Ni2GaSb [Pmn21], (100) surface, 3.7 Å film
functional: PBEsol
density of states within about 0.2 eV of the Fermi energy: 0.695 states/eV per atom